Simulation summary

Compound, Symmetry, Case, Theory, Remark, EA [eV]
SnBiSbTe4, #160, "sheet, 2 layers thick", DFT (LDA), doubtful, 4.6